Computed values

With optB88-vdW, we obtain for Hf4Zn5GaAl6 [Cm] (long dopant–dopant distance) (remark: doubtful: the average over energy may be far from the value at the Fermi level itself, and can even change the other way) a mean density of states in a window of roughly ±0.4 eV centred on EF of 0.272 states/eV per atom. Calculations on lutetium tantalate [C2/m] with DFT (PBEsol) yield a Voigt–Reuss–Hill shear modulus of 46.08 GPa, a VRH Young's modulus of 126.4 GPa, a Poisson's ratio (Voigt–Reuss–Hill average) of 0.371, a longitudinal acoustic velocity (polycrystalline average) of 5.328 km s⁻¹ and a polycrystalline shear wave velocity of 2.409 km s⁻¹. Calculations on a sheet of PbSnSSe [Pm] (2 layers) with GAM (remark: doubtful) yield an E_vac − E_CBM of 4.73 eV. With r2SCAN+SOC, we obtain for Ca5Au2Sn [Fmmm] a mean density of states in a window of roughly ±0.4 eV centred on EF of 0.607 states/eV per atom. Calculations on HfZrRuCo [F-43m] with r2SCAN meta-GGA yield a lattice constant a of 6.441 Å, a mass density of 10.68 g/cm³, a mean nearest-neighbour distance of 2.789 Å and a minimum nearest-neighbour distance of 2.789 Å. Calculations on Zr substituting for W in wolframite-type MgWO4 [P2/c] (1 in 4) with optB86b-vdW yield a net spin magnetization integrated over the cell of 2 μB and a largest on-site spin moment of 0.504 μB. Calculations on K3WS4 [I-43m] with r2SCAN+SOC yield a mean density of states in a window of roughly ±0.4 eV centred on EF of 0.552 states/eV per atom. With DFT (PBEsol), we obtain for TiTaZnC [R3m] (remark: without LO-TO splitting) a highest-frequency Γ mode without LO–TO splitting of 694 1/cm. With PET-MAD-S 1.6 (machine-learned potential), we obtain for CsBr2 [I4/mmm] a volume per atom of 45.0 Å3/atom. Calculations on a neutral Pb vacancy in Rb2CdPb [Cmcm] (32-atom cell, from the pure elements) with r2SCAN meta-GGA (remark: doubtful) yield a formation enthalpy of 1.78 eV. Experiment gives UPS (P4/nmm) an ordered moment of 1.6 μB (ZrSiS type, for U). Calculations on UPS [P4/nmm] with HSE06 hybrid DFT yield a mean density of states in a window of roughly ±0.4 eV centred on EF of 0.342 states/eV per atom, a near-EF spin polarization of 30.93 % and a largest on-site spin moment of 1.881 μB. With r2SCAN+rVV10, we obtain for a neutral scandium interstitial in yttrium scandate [R-3] (40-atom cell, chemical potentials of the pure elements) (remark: doubtful: it includes the strain energy of another functional's geometry) a formation enthalpy of 2.29 eV.